r²SCAN+rVV10 run on bare W(110), reaction Ta(NtBu)(NMe2)3 → Ta(NtBu)(NMe2)2* + NMe2* (Ta(NtBu)(NMe2)3 = (tert-butylimido)tris(dimethylamido)tantalum) at a full inhibitor layer of butanethiol (bound by BuSH → C4H9* + S* + ½ H2; 2.7 per nm²), 1.48 nm² cell (remark: the inhibitors move aside, over an unknown barrier) finished: Ta–N distance of the forming or breaking bond in the activated complex = 3.10 Å, N–W distance of the forming or breaking bond in the activated complex = 2.11 Å
DFT-HSE06 run on SiO2 on Si(110), Si atom (bonded to 4 Si at 2.35 to 2.37 Å; 3.3 Å from the defect's centre; 4.6 Å into the Si from the interface) at interstitial H (charge +1; 1.4 Å into the Si from the interface) in a stack (remark: one small model of the interface) finished: net charge on Si from ground-state IAO population analysis = -0.01 e
r²SCAN+rVV10//rev-vdW-DF2 run on the reaction RhH(PF3)* → RhH* + PF3* on Rh(111) (remark: this method puts whole depositions too far uphill; a ligand is bound by another atom than usual; the slab's lower magnetic state isn't used) finished: reaction energy with each species adsorbed separately = 0.14 eV
RPBE//rev-vdW-DF2 run on Al(CH3CH(CH2)CH3)3 adsorbed on Al-terminated RuAl(100) (remark: the same calculation in rev-vdW-DF2 missed its lab check) finished: surface binding energy of the adsorbate, Eb (negative if bound) = 0.35 eV, E_form (ref. Al(s), CH₄(g), H₂(g)) = 10.00 eV